{"compound": "InMe3 adsorbed on GaN(0001), with three Cl for every four top Ga atoms", "system": "molecular adsorbate, areal density 0.95 nm⁻²", "method": "rev-vdW-DF2//r²SCAN+rVV10", "remark": "not checked against measurements; partly dissociated, with a bond stretched by over 18%; the slab has an unscreened polarization field; a bond of the surface opens", "adsorption energy (negative if bound) [eV]": -0.88}
{"compound": "bare a-InGaZnO₄", "system": "band of the Al-O stretch of O bonded to Al and Ga (mixed with the Ga-O stretch of O bonded to Al and Ga; one mode per cell) at the reacting site after the step AlMe2* → AlMe* + Me* (earlier: AlMe3 monomer dissociates at its bond to Me), A_cell = 1.2 nm²", "method": "DFT-PBEsol", "remark": "not checked against measurements; one small patch, and a learned potential made the glass; the product may have lower forms", "infrared intensity (per cell, field normal to the surface) [km/mol]": 9.0}
{"compound": "m-HfO₂", "system": "substitutional In on the Hf site adjacent to interstitial Cu, charge -1, spin 1/2, about C1 symmetry, nucleus: Cu with 3 O at 1.96 to 2.27 Å, 1 In at 2.58 Å and 3 Hf at 2.58 to 2.76 Å, part of the defect and with the most spin", "method": "r²SCAN on HSE06 geometries", "remark": "not checked against measurements; this charge is never the stable one", "quadrupole coupling eQVzz/h of ⁶³Cu [MHz]": -42.2}
{"compound": "Ga₂O₃ in the amorphous phase", "system": "O atom (bonded to 3 Ga; 3.77 Å from the defect) at interstitial H (charge -1; as H on metal; nearest metals Ga at 1.6 Å, Ga at 2.3 Å, Ga at 3.0 Å, Ga at 3.1 Å and Ga at 3.2 Å)", "method": "DFT-r2SCAN", "remark": "such values missed their lab check; a learned potential made the glass; usually not the lowest form at this charge", "quadrupole coupling C_Q of ¹⁷O [MHz]": 5.69, "field-gradient asymmetry η": 0.41}
{"compound": "PbZrO₃ perovskite", "system": "R3c, cell relaxed at zero pressure, pseudocubic frame with a ≤ b ≤ c", "method": "r²SCAN+rVV10", "remark": "this method missed its lab check; the cell is polar, so this may be a frozen ferroelectric's response", "soft-mode share of the ionic permittivity along a": 0.21, "soft-mode share of the ionic permittivity along b": 0.21}
{"compound": "W", "space_group": "Im-3m", "system": "solute element Al at the (110)-oriented free surface, surface: vicinal (5 4 -1), unreconstructed, step direction: [1-11], terrace width: 11.6 Å, line density: 1 Al per 8.2 Å of step, site: terrace center, top layer, substituting W", "method": "DFT-PBEsol", "height above the unrelaxed terrace [Å]": 0.14, "shortest Al-W distance [Å]": 2.75}
{"compound": "diamond cubic Si", "space_group": "Fd-3m", "system": "Au on a lattice site adjacent to Ge on a lattice site, charge state +1, S = 1, approximately Cs symmetry", "method": "DFT-HSE06", "remark": "the ground state is unsure", "net spin on all the Au atoms [electrons]": 0.34, "net spin on all the Ge atoms [electrons]": 0.03, "net spin on all the Si atoms [electrons]": 1.62}
{"compound": "amorphous Ga-Zn oxide (Ga:Zn = 1:1)", "system": "O atom (neighbours Ga at 1.83 Å (which has 4 O), Ga at 1.92 Å (5 O), Zn at 1.93 Å (5 O)), defect-free, quenched sample 1, 1 eV broadening, energy scale calibrated to ZnO's measured peak", "method": "r²SCAN with half a core hole", "remark": "not checked against measurements; a learned potential made the glass", "peak cross-section of the O K-edge absorption (1st of 4 peaks) [Mb]": 1.17, "peak cross-section of the O K-edge absorption (2nd of 4 peaks) [Mb]": 1.03, "peak cross-section of the O K-edge absorption (3rd of 4 peaks) [Mb]": 0.85, "peak cross-section of the O K-edge absorption (4th of 4 peaks) [Mb]": 0.56}